{"formula": "BaLa₅Al₂O₂ (barium lanthanum aluminum oxide)", "sg": "P4/mmm", "xc": "r2SCAN+rVV10", "volume [Å³/atom]": 26.2}
{"formula": "Gd2VO2Se2", "sg": "R-3m", "xc": "r2SCAN", "magnetic moment [μB/atom]": 0.00}
{"formula": "Ir-Ag-Al compound IrAg₂₇Al₄", "sg": "Pm3̄m", "case": "(111)-oriented surface, slab: large", "xc": "learned potential, on a structure that it relaxed and DFT didn't", "adsorption energy of H2O by a learned potential, on a structure that it relaxed and DFT didn't [eV]": -0.39, "adsorption energy of NH3 by a learned potential, on a structure that it relaxed and DFT didn't [eV]": -1.14, "adsorption energy of H2O less that of NH3 by a learned potential, on a structure that it relaxed and DFT didn't [eV]": 0.75}
{"formula": "CsFeO₂ (cesium iron oxide)", "sg": "P2₁3", "xc": "a learned potential, on slabs that it relaxed and DFT didn't", "mean surface energy of the equilibrium shape, from slabs that a learned potential relaxed and DFT didn't [J/m²]": 0.85, "share of the equilibrium shape on its main form of face, from slabs that a learned potential relaxed and DFT didn't [%]": 46, "flatness of the equilibrium shape, from slabs that a learned potential relaxed and DFT didn't": 1, "elongation of the equilibrium shape, from slabs that a learned potential relaxed and DFT didn't": 1, "sphericity of the equilibrium shape, from slabs that a learned potential relaxed and DFT didn't": 0.95}
{"formula": "rubidium dititanate", "sg": "P4̄3m", "xc": "r2SCAN", "formation energy [eV/atom]": -2.77}
{"formula": "Fe₃Co₃As (iron cobalt arsenide)", "sg": "R3̄m", "xc": "PBEsol", "formation energy [eV/atom]": 0.05}
{"formula": "Al₁₅Ti₈IrO₄₀ (aluminum titanium iridium oxide)", "sg": "P1", "xc": "HSE06", "formation energy [eV/atom]": -3.03}
{"formula": "Mg₃Be₄Te₇ (magnesium beryllium telluride)", "sg": "C2", "xc": "HSE06", "computed least direct gap [eV]": 3.06}
{"formula": "Zr-Ti-Al compound Zr₂Ti₁₉Al₃₉", "sg": "Pmmm", "case": "Hᵢ", "xc": "r2SCAN", "binding energy of one added H atom [eV]": 1.04, "volume that one added H atom takes up [Å³]": 0.2, "change of the cell's net moment with one H atom added [μB]": 0.25}
{"formula": "dipotassium dimolybdate", "sg": "Cmce", "xc": "HSE06", "computed band gap [eV]": 4.58}
{"formula": "Zr-Co-Al compound ZrCoAl₅", "sg": "P4/mmm", "xc": "r2SCAN", "shear modulus [GPa]": 88, "Young's modulus [GPa]": 212}
{"formula": "Ca-Ir-Al compound Ca₂Ir₂Al", "sg": "C2/c", "case": "(111̄)-oriented surface", "xc": "RPBE", "adsorption energy of whole N2 in RPBE [eV]": -0.81}
{"formula": "MoPt2-type WPt₂", "xc": "r2SCAN", "shear modulus [GPa]": 148, "Young's modulus [GPa]": 384}
{"formula": "InGa₃Sb₄ (indium gallium antimonide)", "sg": "P4̄3m", "measured": "Ga0.75In0.25Sb (alloy, F-43m): band gap = 0.5 eV (polycrystal, 300 K, electrical and optical)", "xc": "HSE06", "computed least direct gap [eV]": 0.52, "computed band gap with spin-orbit coupling [eV]": 0.27}
{"formula": "Ca3Al2Hf2SiO12", "sg": "I41/acd", "case": "(100) surface", "xc": "r2SCAN", "remark": "may be polar", "surface energy [J/m2]": 1.79}
{"formula": "Pd-Pt-Bi compound Pd₂Pt₅Bi", "sg": "I4/mmm", "xc": "r2SCAN+rVV10", "computed band gap [eV]": 0.00}
{"formula": "In₂SeS₂", "sg": "Cm", "xc": "r2SCAN+rVV10", "density [g/cm³]": 5.24, "energy above competing phases [meV/atom]": 30, "cohesive energy [eV/atom]": 3.52}
{"formula": "NaNb₄C₃As₂", "sg": "R3̄m", "case": "Heᵢ", "xc": "r2SCAN", "binding energy of one added He atom [eV]": -1.08, "volume that one added He atom takes up [Å³]": 5.5, "change of the cell's net moment with one He atom added [μB]": 0.00}
{"formula": "Ir₃PdSi₂ (iridium palladium silicide)", "sg": "P4̄m2", "case": "(110)-oriented surface", "xc": "r2SCAN", "work function [eV]": 5.08}
{"formula": "Mn-Fe-Co compound MnFe₂Co", "sg": "I4/mmm", "case": "(112)-oriented surface", "xc": "r2SCAN", "work function [eV]": 4.78}
{"formula": "Ba₃Nd₂Ag₂O₅Te₂", "sg": "Cmc2₁", "xc": "r2SCAN", "remark": "4f levels left out", "computed least direct gap [eV]": 2.09}
{"formula": "Sc₈ThN₉ (scandium thorium nitride)", "sg": "I4/mmm", "xc": "PBEsol", "shear modulus [GPa]": 136, "Young's modulus [GPa]": 332}
{"formula": "TlGaO₃ (thallium gallium oxide)", "sg": "Pnma", "xc": "r2SCAN", "electronic permittivity by r2SCAN": 5.94}
{"formula": "B₂CS", "sg": "I4̄2d", "xc": "HSE06", "formation energy [eV/atom]": -0.22}
{"formula": "Y₃Si₂ (yttrium silicide)", "sg": "Cmmm", "xc": "r2SCAN", "formation energy [eV/atom]": -0.67}
{"formula": "Ga5O7(OH)", "sg": "P63mc", "xc": "r2SCAN", "magnetic moment [μB/atom]": 0.00}
{"formula": "Y₂FeOs₃Si₄ (yttrium iron osmium silicide)", "sg": "P4̄m2", "xc": "r2SCAN", "shear modulus [GPa]": 88, "Young's modulus [GPa]": 224}
{"formula": "Er-Pt-In compound ErPt₄In", "sg": "F4̄3m", "xc": "r2SCAN", "remark": "4f moments left out", "magnetic moment [μB/atom]": 0.00}
{"formula": "CuNbO₃ (copper niobium oxide)", "sg": "C2/c", "xc": "r2SCAN", "magnetic moment [μB/atom]": 0.00}
{"formula": "skutterudite iridium triantimonide", "case": "(110)-oriented surface", "xc": "r2SCAN+rVV10", "surface energy [J/m2]": 1.33}
{"formula": "Pd-Al compound Pd₃Al₄", "sg": "Cmmm", "xc": "r2SCAN", "formation energy [eV/atom]": -0.74}
{"formula": "Hf₃Zr₅O₁₅ (hafnium zirconium oxide)", "sg": "P1", "xc": "r2SCAN", "density [g/cm³]": 7.33, "cohesive energy [eV/atom]": 7.56}